NH2/H-terminated AlN(10-10) (one NH2 on each surface Al, one H on each surface N), band of the Al-N stretch of NH2 bonded to Al and Hf (one mode per cell) at the reacting site after the step N-H* + Hf(NMe2)4 → N-Hf(NMe2)3* + HNMe2, slab model with a cell area of 0.9 nm² by r2SCAN+rVV10 (remark: the product may have lower forms) => bond length averaged over the stretching bonds 1.871 Å
uncoated wurtzite-phase ZnO (10-10), ordered monolayer of the amine C4H11N (R-NH2 → RNH2*, R = butyl), 2.98 molecules/nm², 1 per cell by rev-vdW-DF2 (remark: this kind of calculation missed its lab check) => monolayer thickness (top atom of the uncoated surface to top atom of the molecules, excluding H) 3.3 Å
Al2O3(1-102) (α phase, clean surface), ordered monolayer of the alcohol C18H38O (R-OH → RO* + H*, R = octadecyl, H* on a surface anion), 2.74 molecules/nm², 2 per cell by rev-vdW-DF2 (remark: this kind of calculation missed its lab check) => monolayer thickness (top atom of the uncoated surface to top atom of the molecules, excluding H) 12.4 Å
α-cristobalite SiO2(101) with 4.9 single silanols per nm², C atom (in C4H10AlO3; bonded to 2 H, O and C) of the adsorbed product of the step O-AlEt2* + O3 → O-AlEt(OOOEt)* (earlier: AlEt3 monomer binds at O-H and loses Et as C2H6), coverage 0.61 per nm² by r2SCAN ΔSCF on r2SCAN+rVV10 geometries (remark: its lab check passed, but had no case like this; the product may have lower forms) => E_B(C 1s) (adsorbate-free surface E_vac = 0, calibrated to one experimental line) 291.37 eV
β-Si3N4(10-10) with NH2 and NH coverages of 4.5 and 4.5 nm⁻², band of the antisymmetric N-H stretch of hydrogen-bonded NH2 bonded to Si (6 modes per cell) at the reacting site before the step N-H* + HfCl4 → N-HfCl3* + HCl, slab model with a cell area of 1.3 nm² by DFT-PBEsol => bond length averaged over the stretching bonds 1.027 Å
amorphous InGaZnO_x (In/Ga/Zn molar ratio 1/1/2), In atom (with a share of the trapped electrons; neighbours O at 2.12, 2.16, 2.30 and 2.32 Å; nearest metal Ga at 2.66 Å; 1.63 Å from the defect) at an O vacancy holding one H (charge -1; as H on metal; the missing O was bonded to 1 In, 1 Ga and 2 Zn; nearest metals In at 1.6 Å, Ga at 1.6 Å, Zn at 2.5 Å, Ga at 2.9 Å and Zn at 2.9 Å) by HSE06 ΔSCF on r2SCAN geometries (remark: not checked against measurements; a learned potential made the glass; metals trap two of the electrons, and in HSE06 such forms are almost never as stable as charge +1; without the cell's charged background, about 0.2 eV higher per unit of positive charge) => In 3d XPS binding energy shift vs. the mean over In atoms in the defect-free film -0.45 eV
clean anatase TiO2(101) surface, surface Ti atom (bonded to 4 O, and to N of the adsorbate; 0.9 Å below the adsorbate-free surface's top heavy atom) beside the adsorbed product of the step Hf(NMe2)3* → Hf(NMe2)2* + NMe2* (earlier: Hf(NMe2)4 dissociates at its bond to NMe2), adsorbed at a surface density of 0.86 × 10¹⁴ per cm² by r2SCAN ΔSCF on r2SCAN+rVV10 geometries (remark: its lab check passed, but had no case like this; the product may have lower forms; less sure for a transition metal in a compound) => Ti 2p3/2 core-level shift excluding final-state screening, relative to the same line of the substrate -0.86 eV
the reaction RhCl(CO)* → RhCl* + CO* on Rh(211) precovered with 5.6 CO per nm², 1.07 nm² cell by optB88-vdW//rev-vdW-DF2 (remark: this method puts whole depositions too far uphill; an adsorbed state may be short-lived) => energy of reaction with all species adsorbed separately -0.03 eV
diamond (carbon), Mo substitutional (Mo_{C}), charge state +2, off-center Mo, free-carrier scattering neglected, defect concentration 1×10²⁰ cm⁻³ by HSE06 (partly with r2SCAN force constants) + T-matrix and Boltzmann transport (remark: the same calculation in r2SCAN missed its lab check on dopants that give free carriers; from a small supercell, whose images affect the defect strongly) => decrease in the lattice contribution to the thermal conductivity at 300 K 83 %, 1/κ_defective − 1/κ_pristine at 300 K 1.9 m K/kW
the reaction Sc(cyclo[CCHCHCHCH])* → Sc* + cyclo[CCHCHCHCH]* on Sc/Si-terminated ScSi(010) (axes c < a < b) by RPBE//rev-vdW-DF2 (remark: the saddle has no imaginary mode on a rigid slab; DFT didn't follow the whole path) => transition-state energy relative to the adsorbed reactant 1.77 eV
clean (0001) surface of ruthenium, band of the symmetric C-H stretch of CH3 bonded to Si (one mode per cell) at the reacting site after the step SiMe3* → SiMe2* + Me* (earlier: SiMe3(NMe2) dissociates at its bond to NMe2), slab model with a cell area of 1.0 nm² by r2SCAN+rVV10 (remark: such values missed their lab check in r2SCAN+rVV10; the product may have lower forms) => wave number (harmonic) 3003 cm⁻¹, anharmonic frequency (Morse estimate) 2874 cm⁻¹, harmonic vibrational frequency upon H-to-D isotopic substitution 2156 cm⁻¹
amorphous In-Ga oxide (In:Ga = 1:2), O atom (bonded to 2 In and 1 Ga at 1.84 to 2.17 Å), defect-free, quenched sample 7 by r2SCAN with semicore states (remark: such values missed their lab check; a learned potential made the glass) => nuclear quadrupole coupling constant C_Q of ¹⁷O 4.11 MHz
tetragonal germanium(IV) oxide, Cu in an interstitial position (Cu_{i}) by r2SCAN with HSE06 band edges (remark: a lower state may be missing; less sure for a partly filled d or f shell; an unsure finite-size correction; the host's gap may be too narrow) => ε(2+/3+) − E_v 0.36 eV, E_c − ε(2+/3+) 3.39 eV
amorphous In-Zn oxide (In:Zn = 2:1), In atom (bonded to 6 O at 2.08 to 2.43 Å), defect-free, quenched sample 4 by r2SCAN with semicore states (remark: such values missed their lab check, which had only other elements; a learned potential made the glass) => C_Q(¹¹⁵In) -290 MHz
zinc-blende gallium monoarsenide (F-43m, cubic), complex formed by N replacing As and S replacing As (N_{As}–S_{As}), charge 0, spin 1/2, about Cs symmetry, nucleus: S with 4 Ga at 2.42 to 2.72 Å, part of the defect, 2.72 Å from the atom with the most spin by hybrid DFT (HSE06) (remark: this charge is never the stable one; probably depends on the cell's size; the isotropic part lacks core polarization) => sulfur-33 hyperfine interaction principal value closest to zero 70.8 MHz, ³³S principal hyperfine coupling constant of intermediate magnitude 72.8 MHz, sulfur-33 hyperfine interaction principal value of greatest magnitude 79.6 MHz
polar orthorhombic (Pca21) Hf0.5Zr0.5O2 with Ga on 12.5% of the cation sites and compensating vacancies on 3.12% of the O sites, (111) film at +2% biaxial strain, one quasi-random Hf14Zr14Ga4O62 cell, uniform polarization reversal with oxygen crossing the cation planes, through Pbcm by r2SCAN+rVV10 (remark: this method missed its lab check; the polar phase is strongly distorted; includes an atom's hop to another site; real films switch at far lower fields) => intrinsic coercive field from the maximum slope of the switching path, forward 13.3 MV/cm, backward-switching intrinsic E_c, from the steepest gradient of the energy–polarization path 11.2 MV/cm